DFT results

formula	space group	case	method	remark	result
anatase HfO2	-	biaxially strained by +1% in the (001) plane, cell otherwise fixed	PBEsol	doubtful	directional harmonic mean hole mass ⟨1/mh*⟩⁻¹ 1.057 mₑ
InAlSb2	P-4m2	+2.4% strain along the [001] axis, no transverse cell relaxation	r²SCAN	-	directional harmonic mean hole mass ⟨1/mh*⟩⁻¹ 0.106 mₑ; E(ε) − E(0) 4.194 meV/atom; σ_uniaxial (tensile > 0) 1.725 GPa
H2InFeO4	Pm	-	PBE+U	doubtful	directional harmonic mean hole mass ⟨1/mh*⟩⁻¹ 1.813 mₑ
LiInO2	I41/amd	-1.5% biaxial strain in the (001) plane	r2SCAN+rVV10	-	directional harmonic mean hole mass ⟨1/mh*⟩⁻¹ 0.871 mₑ; E(ε) − E(0) 4.277 meV/atom; average in-plane stress (tensile positive) -4.132 GPa
ScAlIn2O6	R3	-3% axial strain in the [0001] direction	PBE	doubtful	directional harmonic mean hole mass ⟨1/mh*⟩⁻¹ 3.270 mₑ
LiBiSeTe	Pmn21	+3% uniaxial strain along [001], other dimensions held	GLLB-SC	-	directional harmonic mean hole mass ⟨1/mh*⟩⁻¹ 0.816 mₑ
Pb3SnHf2O9	P4/mmm	-	PBEsol	doubtful	directional harmonic mean hole mass ⟨1/mh*⟩⁻¹ 1.657 mₑ
AlIn2Ga3N6	Cm	+1.5% strain along the [100] axis, no transverse cell relaxation	GLLB-SC	-	directional harmonic mean hole mass ⟨1/mh*⟩⁻¹ 0.417 mₑ
LiAgTa2O6	R3	-0.5% biaxial strain in the (0001) plane	PBEsol	doubtful	directional harmonic mean hole mass ⟨1/mh*⟩⁻¹ 1.800 mₑ
Sb4S3Se3	Pmc21	+3.6% uniaxial strain along [001], other dimensions held	PBEsol+D3	-	directional harmonic mean hole mass ⟨1/mh*⟩⁻¹ 0.617 mₑ
CsLaMoO5	P4/nmm	-	r²SCAN	doubtful	directional harmonic mean hole mass ⟨1/mh*⟩⁻¹ 2.815 mₑ
Li2AuF5	Cmcm	-	LDA	doubtful: it relaxed to a cell whose proportions differ from the given one's by over 8%	directional harmonic mean hole mass ⟨1/mh*⟩⁻¹ 8.751 mₑ